DFT results

Crystal & Space group & Case & Functional & Remark & Result \\
\hline
SnGe3 & P3m1 & - & PBE & - & density of states within about 0.4 eV of the Fermi level 0.121 states/eV per atom \\
NbSn3S8 & - & 2D sheet & PBEsol & doubtful & density of states within about 0.4 eV of the Fermi level 0.267 states/eV per atom \\
orthorhombic Ti2CN & Cmmm, No. 65 & - & r²SCAN & - & density of states within about 0.4 eV of the Fermi level 0.294 states/eV per atom \\
tetragonal Fe2As & P4/nmm, No. 129 & neutral Fe-site vacancy (VFe) (9-fold site), periodic cell with 24 atoms & PBE & - & density of states within about 0.4 eV of the Fermi level 0.927 states/eV per atom; spin polarisation near the Fermi level -48.61 %; net spin moment of the cell 24.73 μB; largest spin moment on one atom 2.654 μB \\